1. OH-terminated amorphous SiO2 (4.1 OH/nm²), reaction O-H* + O-SbCl2* → (O)2SbCl* + HCl (later ligand exchange; following O-H* + SbCl3 → O-SbCl2* + HCl; the grafted Sb is bonded to one O of the surface), in-plane supercell area 1.45 nm²: rev-vdW-DF2//r²SCAN+rVV10 (remark: r2SCAN+rVV10 missed its lab check on barriers; one patch of a glass that a learned potential made) reaction barrier, largest energy increase from a minimum to a saddle 0.83 eV, reverse activation barrier, largest minimum-to-saddle rise 0.44 eV
2. hydroxylated monoclinic HfO2 (001) with a bridging OH density of 7.6 nm⁻², reaction O-H* + O-AlMe2* → (O)2AlMe* + CH4 (later ligand exchange; following O-H* + AlMe3 → O-AlMe2* + CH4; the grafted Al is bonded to two O and one OH of the surface), A_cell = 1.06 nm²: rev-vdW-DF2//r²SCAN+rVV10 (remark: r2SCAN+rVV10 missed its lab check on barriers) activation energy Ea 0.63 eV